Simulation summary

Within HSE, FeCuAl (space group P4/nmm) is found to have a mean density of states in a window of roughly ±0.2 eV centred on E$_F$ of 0.261 states/eV per atom, an electron spin polarization in an energy window around E$_F$ of -21.15 % and a largest local spin magnetic moment μ$_{spin}$ of 2.875 μB.
the ordered In0.25Ga0.25Al0.5P(1 0 0) surface (space group No. 121) (8.4 Å film) was studied in MACE-MPA-0 (machine-learned potential), where its surface energy equals 1.0 J/m^2.
LaPtNi$_2$Pd$_2$ (space group Cmmm) was studied in AM05 (remark: doubtful: it includes the strain energy of another functional's geometry), where its alloy formation enthalpy from the Cmmm parent compounds LaPtPd$_4$ and LaPtNi$_4$ equals 11.00 meV per atom.
Within HSE, substitutional Ni on the Rh site in Ca$_2$Rh$_3$Pt (space group R$\bar{3}$m) (site fraction 1/12) is found to have a mean density of states in a window of roughly ±0.4 eV centred on E$_F$ of 0.470 states/eV per atom.
A (10$\bar{1}$0) slab of Mg$_2$RhSi (space group P6$_3$/mmc) (10.8 Å thin film) was studied in HSE, where its work function Φ equals 3.6 eV.
Within GGA-PBEsol, Cd substituting for Mg in MgIn2 (space group I4/mmm) (1 in 9) is found to have a mean density of states in a window of roughly ±0.4 eV centred on E$_F$ of 0.431 states/eV per atom.
TiV$_5$ (space group C2/m) was studied in HSEsol, where its calculated energy gap equals 0.0 eV.
HfMnAu4 (space group P4/mmm) was studied in GGA-PBEsol, where its C13 equals 130.7 GPa, its C33 equals 257.2 GPa, its C44 equals 61.02 GPa, its largest local spin magnetic moment μ$_{spin}$ equals 3.983 μB and its Poisson's ratio (Voigt–Reuss–Hill average) equals 0.368.
Substitutional Fe on the Ir site in Ca$_4$Ir (space group Pm$\bar{3}$m) (site fraction 1/8) was studied in vdW-DF2, where its mean density of states in a window of roughly ±0.4 eV centred on E$_F$ equals 0.712 states/eV per atom, its electron spin polarization in an energy window around E$_F$ equals -3.08 % and its largest local spin magnetic moment μ$_{spin}$ equals 2.335 μB.
Within rev-vdW-DF2, neutral antisite Sc on the La sublattice in LaScGa$_2$ (space group Fm$\bar{3}$m) (32 atoms per supercell, pure elements as reference) (remark: doubtful: it includes the strain energy of another functional's geometry) is found to have an E$_{form}$ of 0.1 eV.
Within GFN1-xTB (tight binding), neutral antisite W on the Nb sublattice in TaNb$_2$WSe$_8$ (space group Imm2) (24-atom simulation cell) (remark: doubtful: the cell's symmetry or starting geometry may have kept it from a lower structure) is found to have a mean density of states in a window of roughly ±0.4 eV centred on E$_F$ of 0.602 states/eV per atom.
Within DD-PBE0, neutral antisite Ga on the Sb sublattice (site 1 of 4) in GaAl$_5$Sb$_6$ (space group Pmm2) (48-atom simulation cell) is found to have a calculated width of the largest electronic gap close to E$_F$ of 0.766 eV and a largest local spin magnetic moment μ$_{spin}$ of 0.208 μB.
A (010) slab of MnFeB$_2$ (space group Amm2) (8.7 Å thin film) was studied in GGA-PBEsol, where its net magnetic moment μ equals 0.9 μB/atom.
Within r²SCAN, a (11$\bar{2}$0) slab of YAuSi (space group P$\bar{6}$m2) (6.4 Å thin film) is found to have a surface energy of 1.5 J/m^2.
KNa$_2$Au$_3$As$_2$ (space group R$\bar{3}$m) was studied in r2SCAN+SOC, where its calculated electronic gap between occupied and empty levels equals 0.094 eV.
A neutral Mo monovacancy (site 2 of 4) in TaMo$_{15}$ (space group Pm$\bar{3}$m) (supercell of 32 atoms, under tantalum-rich conditions) was studied in r²SCAN, where its E$_{form}$ equals 3.3 eV.
A (010) slab of Ti$_2$VSi$_2$Ge (space group Cmmm) (6.4 Å thin film) was studied in r2SCAN+rVV10 (remark: doubtful), where its surface energy equals 1.3 J/m^2.
Within HSE, substitutional Ca on the La site (next to 8 Ge and 4 Pt) in La$_2$PtGe$_3$ (space group Pmm2) (site fraction 1/8) is found to have a mean density of states in a window of roughly ±0.4 eV centred on E$_F$ of 0.314 states/eV per atom.
Within HSE, a (100) slab of Ag$_2$CdSiTe$_4$ (space group I$\bar{4}$2m) (15.7 Å thin film) is found to have a surface energy of 0.4 J/m^2.
Within r2SCAN+D3(BJ), a nanosheet of ZrSSe (space group P2/m) (number of layers: 1) is found to have a cleavage energy of 0.3 J/m^2.
Within rVV10, VPtSSe$_3$ (space group Cm) is found to have a formation enthalpy of -0.5 eV per atom.
TiTaMo2 (space group P4mm) was studied in EAM (force field) (remark: without LO-TO splitting), where its highest optical phonon frequency at Γ equals 258 cm-1.
Within r²SCAN, substitutional Pb on the Sn site in CaLaAuSn (space group F$\bar{4}$3m) (site fraction 1/8) is found to have a unit cell dimension a of 7.643 angstrom, an average distance from the impurity site to the 8 nearest atoms of 3.336 angstrom and a relative change in volume per atom of 0.239 %.
Ru substituting for Hf in 1T-HfSe2 (space group P-3m1) (25% Ru) was studied in HISS (remark: doubtful), where its calculated width of the largest electronic gap close to E$_F$ equals 0.265 eV. Experiment gives undoped HfSe2 (P-3m1) a band gap of 1.1 eV.
Neutral antisite P on the Al sublattice (next to 2 P and 2 Sb) in In$_2$AlPSb$_2$ (space group Cm) (36 atoms per supercell, pure elements as reference) was studied in GGA-PBEsol, where its E$_{form}$ equals 1.7 eV.
Within r2SCAN+D3(BJ), the (001) surface of Ca2NF (space group Fd-3m) (7.4 Å film) is found to have a conduction band minimum below the vacuum level of 1.4 eV.
Fe$_4$CoGa$_2$ (space group R$\bar{3}$m) was studied in r²SCAN (remark: doubtful), where its C44 equals 50.28 GPa, its Poisson's ratio (Voigt–Reuss–Hill average) equals 0.309, its polycrystalline longitudinal elastic wave velocity v$_l$ equals 5.331 km s⁻¹, its transverse sound velocity v$_t$ of the polycrystalline aggregate equals 2.802 km s⁻¹ and its Debye temperature from elastic constants equals 406.1 K.
CaZnAs (space group C2/m) was studied in PET-OMAD-S (machine-learned potential) (remark: without LO-TO splitting), where its highest optical phonon frequency at Γ equals 224 cm-1.
A (010) slab of MoCr (parent-cubic {110} orientation, thickness of about 11 Å, with replacement of the outermost chromium by tantalum) was studied in LDA (VWN), where its mean density of states in a window of roughly ±0.2 eV centred on E$_F$ equals 0.873 states/eV per atom.
Within GGA-PBEsol, substitutional Si on the Ga site (site 3 of 4) in Ga$_4$Al$_3$AsSb$_6$ (space group Cm) (site fraction 1/12) (remark: doubtful) is found to have a ΔE$_{sub}$ of 1.1 eV.
Substitutional Mo on the Cu site in chalcopyrite copper gallium ditelluride (site fraction 1/16) was studied in LDA (remark: doubtful: it includes the strain energy of another functional's geometry), where its ΔE$_{sub}$ equals 3.3 eV.
V5S4 (space group I4/m) was studied in AM05, where its mean density of states in a window of roughly ±0.4 eV centred on E$_F$ equals 0.654 states/eV per atom.